According to HSE, Cu2MgIn2S5 [C2, monoclinic] (wavelength: 248) has a 248 nm refractive index calculated with the HSE06 hybrid functional of 2.71 and a birefringence at 248 nm from the HSE06 band structure of 0.106.
At the HSE level, GdSF [P4/nmm, tetragonal] (wavelength: 248) shows a 248 nm refractive index calculated with the HSE06 hybrid functional of 3.00 and a birefringence at 248 nm from the HSE06 band structure of 0.372.
At the HSE level, stannite Cu2MgSnSe4 (wavelength: 248) shows a 248 nm refractive index calculated with the HSE06 hybrid functional of 2.82 and a birefringence at 248 nm from the HSE06 band structure of 0.085.